{"formula": "trigonal intermetallic Co10NiPd", "sg": "No. 156", "xc": "PET-OMat-S (machine-learned potential)", "c44 [GPa]": 74.50, "ν (Hill average)": 0.265, "polycrystalline longitudinal sound velocity [km/s]": 5.501, "vt (polycrystal) [km/s]": 3.111, "θD^el [K]": 459.4}